Calculated properties

DFT-r2SCAN predicts that HfNbCAs (space group P-3m1) has a CIE 1976 lightness of 75, a color coordinate a* of 4, a b* (CIELAB color) of 3 and a C*ab of 5.
r2SCAN+rVV10 gives FePtTe₄ (iron platinum telluride) (space group P2/m, No. 10) an occupation n_5p per Te atom of 4.2 and a centre of gravity of the occupied Te 5p states with respect to the Fermi energy of -3.45 eV.